TASK gives a stack of La-doped HfO2/SiO2 on Si(001) (interface 1, the upper (001) face of Si against SiO2) (remark: one small model of the interface; the same calculation in HSE06 missed its lab check) a valence band offset (VBM of Si less that of amorphous SiO2) of 3.70 eV and a conduction band offset (CBM of amorphous SiO2 less that of Si) of 3.79 eV.